crystal  space group  system  method  remark  result  measured
monoclinic NbSi4Ti  C2/m  (001) plane strained biaxially by +0.75%  r²SCAN  -  unit-cell parameter a 13.91 angstrom; cell length b 3.556 angstrom; lattice constant c 7.141 angstrom; density ρ 4.761 g/cm3; mean nearest-neighbor separation 2.495 angstrom; shortest bond length from Si to its first coordination sphere 2.353 angstrom  -
ReS2Se2Sn  -  atomically thin sheet  DFT-LDA  -  density of states within about 0.2 eV of the Fermi energy 0.235 states/eV per atom  -
monoclinic NbS4V  P2/m  -  PET-OMat-S (machine-learned potential)  -  bulk modulus K 55 GPa  -
SeTeW  -  atomically thin sheet, uniaxial ε = +1.5% along the shortest lattice translation  HSE06@PBE  doubtful  valence band maximum below the vacuum level 5.41 eV  -
TiAg3  Pm-3m  -  SevenNet-0 (machine-learned potential)  -  bulk modulus K 91 GPa  -
wurtzite ZnSe  P63mc  -  GW (G0W0 from PBE)  -  calculated bandgap 2.38 eV  band gap 2.8 eV (wurtzite)
monoclinic CHfNZr  Cm  -  PW91  -  density of states within about 0.4 eV of the Fermi energy 0.242 states/eV per atom  -
BiPS4  I-4  on the lattice of InPS4  GW (G0W0 from PBE)  -  calculated bandgap 0.91 eV  -
PdCrO2  C2/m  -  GGA-PBEsol  -  shortest bond length from O to its first coordination sphere 1.953 angstrom; longest O bond length in the first coordination shell 1.998 angstrom  -
tetragonal La3N3O4Ti2  I-4m2  at 4 gigapascals  DFT-LDA  -  m_e* 0.38 m₀  -
NbOSe  Cmmm  -  DFT-LDA  doubtful: it includes the strain energy of another functional's geometry  formation enthalpy -1.72 eV atom⁻¹  -
ReS4V  -  atomically thin sheet  r²SCAN  -  E_vac − E_CBM 4.61 eV  -
orthorhombic In3P2Sb  Imm2  +4.5% shear deformation between [010] and [100]  GGA-PBEsol  -  strain energy per atom 3.174 meV/atom; shear stress 0.802 GPa  -
D022 niobium trialuminide  -  at 6 gigapascals  GGA-PBE  -  density of states within about 0.2 eV of the Fermi energy 0.129 states/eV per atom; Drude plasma energy ħω_p averaged over directions 1.671 eV; ω_p (basal plane) 1.638 eV; intraband plasma frequency ω_p (E ∥ c) 1.734 eV; (ρλ)_avg over directions 74.86 10⁻¹⁶ Ω m²; (ρλ)_ab 77.91 10⁻¹⁶ Ω m²  -
rhombohedral caustic soda (NaOH)  R3m  -  SevenNet-0 (machine-learned potential)  -  formation enthalpy -1.32 eV atom⁻¹  NaOH (α, Cmcm): formation enthalpy -426.6 kJ/mol (298 K)
rhombohedral Ge2Sb2Se6Sn  R3m  -  MS2  doubtful: it includes the strain energy of another functional's geometry  formation enthalpy -0.20 eV atom⁻¹  -
orthorhombic As3Ga3In2N2  Imm2  -  r²SCAN+D3(BJ)  -  calculated bandgap 0.00 eV  -
hexagonal zinc monosulfide  -  -  DFT-LDA  -  density ρ 4.329 g/cm3; mean nearest-neighbor separation 2.297 angstrom; unit-cell parameter a 3.745 angstrom; lattice constant c 6.154 angstrom; ⟨d_NN⟩ (S site, 4-fold coordination) 2.298 angstrom  density 4.09 g/cm³ (wurtzite 2H, X-ray density), a = 3.822, c = 6.26 Å (wurtzite, 300 K)
cubic indium metal (In)  I-43d  (001) plane strained biaxially by -2%  WC  -  calculated bandgap 0.00 eV  unstrained In (I4/mmm): band gap 0 eV (a metal, no gap)
orthorhombic O5TiW  Pmn21  (010) plane strained biaxially by +0.5%  GGA-PBEsol  -  unit-cell parameter a 3.793 angstrom; cell length b 3.844 angstrom; lattice constant c 12.57 angstrom; density ρ 5.645 g/cm3; mean nearest-neighbor separation 1.806 angstrom; shortest bond length from W to its first coordination sphere 1.764 angstrom  -
indium(II) sulfide (InS)  -  atomically thin sheet, lattice parameters set to InSe values  DFT-LDA  -  E_vac − E_CBM 5.09 eV  -
cubic Co4TiW  F-43m  -3% [110] uniaxial strain  revTPSS  -  total magnetic moment per atom 0.34 μB/atom  -
orthorhombic GeO6Si2  C222  (001) plane strained biaxially by -1.6%  GGA-PBEsol  -  calculated bandgap 4.64 eV  -
HfZr2Nb2O10  R-3m  -  vdW-DF-C09  doubtful  density of states within about 0.4 eV of the Fermi energy 0.518 states/eV per atom  -
trigonal C6Mo3VW2  P3m1  -  MACE-MPA-0 (machine-learned potential)  without LO-TO splitting  ω_max(Γ) 651 cm-1  -
tetragonal BiZn3  I4/mmm  -  PET-OMat-S (machine-learned potential)  -  cell volume per atom 20.9 Å3/atom  -
H2MnO2  -  atomically thin sheet, biaxially strained in plane by +2%  HSE  -  valence band maximum below the vacuum level 3.38 eV  -
Cu2S2Se2W  -  atomically thin sheet, biaxially strained in plane by +0.8%  PW91  -  m_e* 1.12 m₀  -
cubic AlLaO6SnTi  F-43m  uniaxial ε_[111] = +2%, ε_⊥ = 0  MACE-MPA-0+D3(BJ) (machine-learned potential)  -  strain energy per atom -3.016 meV/atom; uniaxial stress (tension positive) 2.343 GPa  -
rhombohedral Li2MgMnPd4  R-3m  -  GGA-PBEsol  -  formation enthalpy -0.43 eV atom⁻¹  -
monoclinic AsGa3PSb  Cm  -  PET-OMat-S (machine-learned potential)  -  VRH shear modulus G 37.63 GPa; VRH Young's modulus 92.62 GPa; Poisson's ratio (Voigt–Reuss–Hill average) 0.231; estimated Vickers hardness (empirical correlation) 5.682 GPa; polycrystalline longitudinal sound velocity 4.683 km/s; shear sound speed (polycrystalline) 2.771 km/s  -
Ge3Si7  R3m  +1.6% biaxial strain in the (010) plane, other dimensions held  GGA-PBEsol  -  calculated bandgap 0.26 eV  Si0.70Ge0.30 (alloy, amorphous): optical gap 1.5 eV (film, hydrogenated (a-Si1-xGex:H))